First-principles data

Q: What does PBEsol give for ordered Hf$_{0.25}$Zr$_{0.75}$O$_{2}$ (No. 121) (+1.5% uniaxial strain along [110], other dimensions held)?
A: The mean distance to the nearest neighbour is 2.071 Å, the shortest distance from Zr to its first shell of neighbours is 2.073 Å and the longest distance from Zr to its first shell of neighbours is 2.095 Å.